First-principles data

Y4SbAsSe2 [P2/m], germanium substituting for antimony, 1 in 4 by DFT (r2SCAN) → ΔE_sub -0.04 eV
CuPt4 [C2/m] by DFT (PBEsol) (remark: doubtful: the average over energy may be far from the value at the Fermi level itself, and can even change the other way) → DOS near E_F (about ±0.4 eV) 1.099 states/eV per atom
W6LuLa3O24 [P1] by DFT (PBEsol) → formation energy per atom -2.68 eV/atom
Rh2Cr (0001) [P63/mmc], 6.4 Å film by hybrid DFT (HSE06) (remark: doubtful: it includes the strain energy of another functional's geometry) → γ_surf 1.37 J m-2
Hf2NbMoC4 [R3m], (11-20) surface, 8.0 Å film by DFT (r2SCAN) → workfunction 3.65 eV
Pt3CoSc2Si4 [P-4m2], gallium substituting for silicon (site 3 of 3), 1 in 16 by optPBE-vdW (remark: doubtful: it includes the strain energy of another functional's geometry) → ΔE_sub 0.70 eV
NbV4Pt5 [P4/mmm], (101) surface, 10.7 Å film by DFT (r2SCAN) → workfunction 4.46 eV
RuRb2Cl5Br (100) [I4mm], 14.1 Å film by WC → workfunction 5.60 eV